Task: estimate the PET-OMat-S (machine-learned potential) result for hcp Au (P63/mmc).
Answer: frequency of the lowest Γ-point optical mode (negative values denote imaginary frequencies) 36.87 cm-1

Q: What does rev-vdW-DF2 give for 1T-PtSe2 (P-3m1)?
A: The frequency of the lowest Γ-point optical mode (negative values denote imaginary frequencies) is 163.1 cm-1.

Task: estimate the MACE-MPA-0 (machine-learned potential) result for N2SiZn (P3m1) (at p = 9 GPa).
Answer: frequency of the lowest Γ-point optical mode (negative values denote imaginary frequencies) 158.5 cm-1

Task: estimate the DFT (PBE) result for beta-tin Si (uniaxial strain ε = +1.5% along [110]).
Answer: frequency of the lowest Γ-point optical mode (negative values denote imaginary frequencies) 137.2 cm-1

Q: What does PET-OMAD-S+D3(BJ) (machine-learned potential) give for S4SnTi (P-3m1)?
A: The frequency of the lowest Γ-point optical mode (negative values denote imaginary frequencies) is 44.93 cm-1.

Q: What does DFT (PBE) give for CuPt-type As2GaIn (+2.4% equibiaxial strain in (0001))?
A: The frequency of the lowest Γ-point optical mode (negative values denote imaginary frequencies) is 49.55 cm-1.

Q: What does MACE-MPA-0+D3(BJ) (machine-learned potential) give for Zr3GeO8 (Amm2)?
A: The frequency of the lowest Γ-point optical mode (negative values denote imaginary frequencies) is -36.89 cm-1.

Q: What does DFT (PBEsol) give for NbW2Mo (P4mm)?
A: The frequency of the lowest Γ-point optical mode (negative values denote imaginary frequencies) is 133.9 cm-1.

Task: estimate the CHGNet 0.3.0 (machine-learned potential) result for Mg3SeTe2 (Imm2) (ε_biax = +2.25% in the (010) plane, all other strains zero).
Answer: frequency of the lowest Γ-point optical mode (negative values denote imaginary frequencies) 44.00 cm-1

Q: What does rigid-ion Morse (force field) give for α-AlLiO2 (R-3m) (+0.5% equibiaxial strain in (0001))?
A: The frequency of the lowest Γ-point optical mode (negative values denote imaginary frequencies) is 293.6 cm-1.

Q: What does MACE-MPA-0 (machine-learned potential) give for HfN7Nb5Ta (Cm)?
A: The frequency of the lowest Γ-point optical mode (negative values denote imaginary frequencies) is 62.07 cm-1.

Task: estimate the PET-MAD-S 1.6 (machine-learned potential) result for GeSi (P-3m1).
Answer: frequency of the lowest Γ-point optical mode (negative values denote imaginary frequencies) 94.50 cm-1